DFT results

Al4 Ca1 Si4 Sr1 (P2/m) (-3% biaxial strain in the (001) plane) was studied in GGA-PBEsol (remark: doubtful), where its electronic DOS in a window of about ±0.2 eV centered on the Fermi energy equals 0.111 states/eV per atom.

Within r²SCAN+D3(BJ), InTaSe4 (P-6m2) is found to have an electronic DOS in a window of about ±0.2 eV centered on the Fermi energy of 0.747 states/eV per atom.

Within GGA-PBEsol, Pt1 S4 V1 (P-3m1) (on the lattice of SnPtS4) is found to have an electronic DOS in a window of about ±0.2 eV centered on the Fermi energy of 0.559 states/eV per atom, a spin polarization near the Fermi level of 77.48 % and a largest single-site spin moment (m_max) of 1.629 Bohr magnetons.

Bi1 In2 Sb1 (P4mm) was studied in PBE+D3(BJ), where its electronic DOS in a window of about ±0.2 eV centered on the Fermi energy equals 0.256 states/eV per atom and its average electron speed at the Fermi level equals 6.631 10⁵ m/s.

Within MS2, Hf2 Ni1 Si4 Zr1 (Pm) (+1% uniaxial strain along [010]) is found to have an electronic DOS in a window of about ±0.2 eV centered on the Fermi energy of 0.473 states/eV per atom.

Within LAK, Ni1 Te2 Zr6 (P-62m) (+2.4% biaxial strain in the (0001) plane) is found to have an electronic DOS in a window of about ±0.2 eV centered on the Fermi energy of 0.585 states/eV per atom.

C1 Li6 S1 (P-6m2) (+3% biaxial strain in the (0001) plane) was studied in GGA-PBE, where its electronic DOS in a window of about ±0.2 eV centered on the Fermi energy equals 0.096 states/eV per atom, its strain energy equals 7.020 meV/atom and its mean in-plane normal stress in the tension-positive convention equals 3.008 GPa.

Within r2SCAN meta-GGA, Bi2 Co1 O6 Ru1 (C2/m) (at 3 GPa) (remark: doubtful) is found to have an electronic DOS in a window of about ±0.2 eV centered on the Fermi energy of 0.182 states/eV per atom, a spin polarization near the Fermi level of -41.85 % and a largest single-site spin moment (m_max) of 2.440 Bohr magnetons.

Cu2 Ge1 O4 Sn1 (P-3m1) was studied in GGA-PBE, where its electronic DOS in a window of about ±0.2 eV centered on the Fermi energy equals 0.342 states/eV per atom.

Ag1 F6 Pd1 Rb2 (I4/mmm) (-1% uniaxial strain along [001]) was studied in GGA-PBE, where its electronic DOS in a window of about ±0.2 eV centered on the Fermi energy equals 0.363 states/eV per atom.

Within GGA-PBEsol, Mo1 Si4 W1 (P4/mmm) is found to have an electronic DOS in a window of about ±0.2 eV centered on the Fermi energy of 0.087 states/eV per atom, a polarization-averaged intraband plasma energy of 2.561 eV, a ħω_p,ab of 2.386 eV, an intraband plasma energy for polarisation parallel to the c axis of 2.879 eV, a direction-averaged ρλ of 49.49 10⁻¹⁶ Ω m² and a ρ_0λ within the basal plane of 55.10 10⁻¹⁶ Ω m².

Within TPSS, Fe6 Sn1 Zn1 (P2/m) is found to have an electronic DOS in a window of about ±0.2 eV centered on the Fermi energy of 0.675 states/eV per atom, a spin polarization near the Fermi level of -39.29 % and a largest single-site spin moment (m_max) of 2.634 Bohr magnetons.

Within GGA-PBE, Mo1 Ta1 W1 (Fmm2) (+3% biaxial strain in the (001) plane, other dimensions held) is found to have an electronic DOS in a window of about ±0.2 eV centered on the Fermi energy of 0.529 states/eV per atom, an average electron speed at the Fermi level of 6.763 10⁵ m/s, a strain energy of 48.12 meV/atom and a mean in-plane normal stress in the tension-positive convention of 14.53 GPa.

Within GGA-PBE, Pt2Al3 (P-3m1) is found to have an electronic DOS in a window of about ±0.2 eV centered on the Fermi energy of 0.173 states/eV per atom.

Within DFT-LDA, Al1 Cu1 (P-6m2) (on the lattice of TiCu) is found to have an electronic DOS in a window of about ±0.2 eV centered on the Fermi energy of 0.280 states/eV per atom and an average electron speed at the Fermi level of 9.646 10⁵ m/s.

Within GGA-PBEsol, AgBi2 (P6/mmm) is found to have an electronic DOS in a window of about ±0.2 eV centered on the Fermi energy of 0.431 states/eV per atom and an average electron speed at the Fermi level of 9.608 10⁵ m/s.

C1 O1 V1 W1 (R3m) was studied in RPBE, where its electronic DOS in a window of about ±0.2 eV centered on the Fermi energy equals 0.482 states/eV per atom and its average electron speed at the Fermi level equals 4.098 10⁵ m/s.

indium (I-43d) (-3% biaxial strain in the (001) plane, other dimensions held) was studied in r2SCAN meta-GGA (remark: doubtful: the k-mesh, or the interpolation on it, may be too coarse), where its electronic DOS in a window of about ±0.2 eV centered on the Fermi energy equals 0.435 states/eV per atom.

Within r2SCAN meta-GGA, B4 N3 Sb1 (Cm) is found to have an electronic DOS in a window of about ±0.2 eV centered on the Fermi energy of 0.203 states/eV per atom.

Ir1 Li2 O6 Os1 (R-3) (-3% biaxial strain in the (0001) plane, other dimensions held) was studied in GGA-PBE, where its electronic DOS in a window of about ±0.2 eV centered on the Fermi energy equals 0.421 states/eV per atom, its strain energy equals 22.43 meV/atom and its mean in-plane normal stress in the tension-positive convention equals -11.97 GPa.

Within GGA-PBE, C1 N2 Nb2 Ta1 (P3m1) is found to have an electronic DOS in a window of about ±0.2 eV centered on the Fermi energy of 0.397 states/eV per atom.

Within revTPSS, Au1 B2 C2 In1 (P-3m1) (at 3 GPa) is found to have an electronic DOS in a window of about ±0.2 eV centered on the Fermi energy of 0.189 states/eV per atom.

Al1 Br1 Cu1 N1 (R3m) was studied in PBE+D3(BJ), where its electronic DOS in a window of about ±0.2 eV centered on the Fermi energy equals 0.387 states/eV per atom and its average electron speed at the Fermi level equals 3.169 10⁵ m/s.

A nanosheet of tungsten ditelluride was studied in PW91, where its electronic DOS in a window of about ±0.2 eV centered on the Fermi energy equals 0.166 states/eV per atom.